DFT results

Within PBEsol, Ge_Pb (site 4 of 4) in orthorhombic Pb4SnS3Se2 [Imm2, orthorhombic] (1 in 12) is found to have a calculated gap between filled and empty levels of 0.060 eV.